(001) orthorhombic NbCoGe surface (space group Pnma), 10.6-Å-thick slab by SevenNet-l3i5 (machine-learned potential) -> surface energy σ 2.1 J/m²
(100) monoclinic Pt6Ag5 surface (space group C2/m), 14.7-Å-thick slab by EAM (force field) -> surface energy σ 2.0 J/m²
(001) tetragonal CaCu4P2 surface (space group P4_2/mnm), 5.6-Å-thick slab by SOGGA (remark: doubtful: it includes the strain energy of another functional's geometry) -> surface energy σ 1.4 J/m²
(10-10) hexagonal RbVBr3 surface (space group P6_3/mmc), 6.3-Å-thick slab by SevenNet-0 (machine-learned potential) -> surface energy σ 0.0 J/m²
(001) monoclinic ZrTa5Ru6 surface (space group P2/m), 20.4-Å-thick slab by HISS (remark: doubtful: it includes the strain energy of another functional's geometry) -> surface energy σ 2.5 J/m²
(110) tetragonal TaRu5Si4 surface (space group P4/mmm), 6.2-Å-thick slab by r²SCAN -> surface energy σ 2.1 J/m²
(001) monoclinic Y3Cu2Zn4 surface (space group C2/m), 7.6-Å-thick slab by PET-MAD-S 1.6 (machine-learned potential) -> surface energy σ 1.1 J/m²
(10-10) hexagonal Zr3Ir2PdAl3 surface (space group P-62m), 6.2-Å-thick slab by r²SCAN -> surface energy σ 2.2 J/m²
MgCdTe2 (space group Pmc21), (110) surface, 15.8 Å film by HSE06 -> surface energy σ 0.3 J/m²
(10-10) trigonal BaSr surface (space group P-3m1), 3.7-Å-thick slab by MS0 (remark: doubtful: it includes the strain energy of another functional's geometry) -> surface energy σ 0.4 J/m²
(110) orthorhombic TiSnS3Se surface (space group Imm2), 15.1-Å-thick slab by HSE06 (remark: doubtful: it includes the strain energy of another functional's geometry) -> surface energy σ 0.2 J/m²
LaCoGe3 (space group I4mm), (100) surface, 8.6 Å film by HSE03 (remark: doubtful: it includes the strain energy of another functional's geometry) -> surface energy σ 1.1 J/m²
(001) cubic In surface (space group P4_132), 8.1-Å-thick slab by PBEsol -> surface energy σ 0.4 J/m²; vs measured: In (I4/mmm): mean surface energy = 0.63 J/m² (generally measured just below melting point)
(11-20) rhombohedral FeCoNi3 surface (space group R3m), 7.4-Å-thick slab by r²SCAN -> surface energy σ 2.4 J/m²
(10-11) rhombohedral W4Ni9 surface (space group R-3m), 11.8-Å-thick slab by GAM (remark: doubtful: it includes the strain energy of another functional's geometry) -> surface energy σ 2.9 J/m²
SnGe4S4Te (space group R3m), (11-20) surface, 7.8 Å film by r²SCAN (remark: doubtful: it includes the strain energy of another functional's geometry) -> surface energy σ 0.1 J/m²
(001) tetragonal HfCo4Ge6 surface (space group I-42m), 12.8-Å-thick slab by r²SCAN -> surface energy σ 1.3 J/m²
Ti3Nb2Ru5 (space group P4/mmm), (101) surface, 9.0 Å film by HSE06 (remark: doubtful: it includes the strain energy of another functional's geometry) -> surface energy σ 3.0 J/m²
(100) tetragonal CaPd2Zn2 surface (space group I4/mmm), 8.2-Å-thick slab by BEEF-vdW (remark: doubtful: it includes the strain energy of another functional's geometry) -> surface energy σ 0.9 J/m²
GeSiO4 (space group Cmmm), (010) surface, 6.1 Å film by HSE06 -> surface energy σ 0.9 J/m²
(10-10) rhombohedral BaCu4As2 surface (space group R-3m), 6.0-Å-thick slab by MS-PBEl (remark: doubtful: it includes the strain energy of another functional's geometry) -> surface energy σ 0.7 J/m²
(010) high-temperature La2WO6 surface, 8.8-Å-thick slab by PET-OMAD-S (machine-learned potential) -> surface energy σ 0.4 J/m²
(010) monoclinic CeRuSn surface (space group C2/m), 9.5-Å-thick slab by PBEsol -> surface energy σ 1.3 J/m²
Ag2TeS3 (space group Cc), (010) surface, 5.7 Å film by PBEsol -> surface energy σ 0.2 J/m²
Hf2ZrIrN (space group Cmcm), (110) surface, 12.4 Å film by HSE06 (remark: doubtful: it includes the strain energy of another functional's geometry) -> surface energy σ 2.3 J/m²
VGaO3 (space group P63/mmc), (10-10) surface, 10.9 Å film by r²SCAN (remark: doubtful) -> surface energy σ 1.3 J/m²
(11-20) hexagonal ZrAgAl surface (space group P-6m2), 6.7-Å-thick slab by r²SCAN -> surface energy σ 1.7 J/m²
(100) orthorhombic Zr2ZnN surface (space group Cmcm), 8.1-Å-thick slab by PET-OMAD-S (machine-learned potential) -> surface energy σ 2.1 J/m²
(110) tetragonal TiNi4Al5 surface (space group P4/mmm), 8.1-Å-thick slab by r²SCAN -> surface energy σ 1.8 J/m²
(100) triclinic CuTa2O6 surface (space group P-1), 14.6-Å-thick slab by HSE06 (remark: not the ground state) -> surface energy σ 0.8 J/m²
(010) orthorhombic Zr2Ru3PdSi3 surface (space group Amm2), 21.7-Å-thick slab by PET-OMAD-S (machine-learned potential) -> surface energy σ 2.5 J/m²
(010) monoclinic PdNiGe2 surface (space group P2_1/m), 3.5-Å-thick slab by r²SCAN -> surface energy σ 1.1 J/m²